Within r2SCAN, SnCoSi in F-43m, #216 is found to have a formation energy from the elements of 0.00 eV/atom.
Within MACE-MPA-0 (machine-learned potential), Al4CuIr in R-3m, #166 (remark: without LO-TO splitting) is found to have a maximum zone-center phonon frequency (no LO-TO splitting) of 305 1/cm.
AlB2P2As in Imm2, #44 (pressurized to 2.5 GPa) was studied in HSE06, where its a-axis length equals 3.390 angstrom, its cell parameter along the b axis equals 3.414 angstrom, its c-axis length equals 15.14 angstrom, its volumetric mass density equals 3.515 g cm⁻³, its nearest-neighbor distance averaged over all atoms equals 2.066 angstrom and its shortest B–neighbor distance in the first coordination shell equals 2.007 angstrom.
Al5P4Sb in I-4, #82 (under biaxial strain of -3% in the (001) plane) was studied in PBEsol, where its lowest zone-centre optic mode frequency (negative when imaginary) equals 108.9 1/cm, its mean phonon thermal conductivity κph at a temperature of 300 K equals 22.82 W/m·K, its κL perpendicular to c at 300 K equals 22.71 W/m·K, its lattice thermal conductivity in the c direction at 300 K equals 23.02 W/m·K and its average lattice thermal conductivity of the isotopically pure crystal at 300 K equals 23.03 W/m·K.
Within LDA, Ga3InAsSb3 in R3m, #160 (under biaxial strain of -3% in the (0001) plane) is found to have a near-Fermi-level density of states (DOS, window half-width ≈ 0.2 eV) of 0.092 states/eV per atom, an E_strained − E_unstrained of 19.57 meV/atom and a half-trace of the in-plane stress tensor (compression negative) of -3.853 GPa.
Ba4PC in P2/m, #10 was studied in MACE-MPA-0 (machine-learned potential), where its cell volume per atom equals 45.3 Å³/atom.
Cd2Mn3SSe4 in R3m (on the lattice of Cd2Zn3SSe4) was studied in r2SCAN, where its lowest zone-centre optic mode frequency (negative when imaginary) equals 19.82 1/cm.
Within r2SCAN, Al3InSbAs3 in P3m1, #156 (under biaxial strain of +1.5% in the (10-10) plane) (remark: without LO-TO splitting) is found to have a maximum zone-center phonon frequency (no LO-TO splitting) of 362 1/cm.